We ran DFT (r2SCAN) on a Ga atom (bonded to 6 O; 3.86 Å from the defect) at an O vacancy (charge 0; the missing O was bonded to 2 In and 1 Ga; nearest metals In at 1.6 Å, Ga at 1.8 Å, In at 2.7 Å, Ga at 3.0 Å and Ga at 3.3 Å) in a-InGaO (In:Ga = 1:2) (remark: not checked against measurements; a learned potential made the glass; with the core hole its sign may differ) and found that its initial-state gallium 1s core-electron binding energy minus its mean value in the film without defects is -0.26 eV and its initial-state chemical shift of the Ga 1s XPS binding energy from the same atom's defect-free value is -0.13 eV.